First-principles data

BaSrZrTiO6 (Pmm2), +0.75% uniaxial strain along [001] / DFT-PBE / E(ε) − E(0): 0.247 meV/atom / applied uniaxial stress (σ > 0 for tension): 0.939 GPa
ordered Hg₀.₅Cd₀.₅Se (P3m1) / DFT-PBEsol / V/N: 28.6 Å3/atom
Co₆TiAgC₂ (P4/mmm) / MACE-MPA-0 (machine-learned potential) / heat of formation: -0.02 eV atom⁻¹
ReW₃Se₈ (P6̄m2), at p = 4.5 GPa / rVV10 / calculated electronic band gap: 0.00 eV
SnC₃ (Pmm2) / PBE+D3(BJ) / V/N: 12.7 Å3/atom
MoO₃, isolated sheet, biaxial strain ε∥ = +2.25% / HSE06@PBE / calculated direct band gap: 4.539 eV
RuNiCuAl (P4mm), -2% uniaxial strain along [001] / DFT-PBEsol (remark: doubtful) / mean lateral strain ε_lat: 0.808 %
Si₃Ge₂C₃ (Cmm2), ε_biax = -1.5% in the (001) plane / DFT-PBE / V/N: 13.3 Å3/atom